NiPtCo4 [P6/mmm, #191] | PBEsol+DMFT | largest lasting moment of a d shell in the paramagnet: 1.164 μB | largest instantaneous moment of a d shell: 1.742 μB | mass enhancement of the quasiparticles: 2.871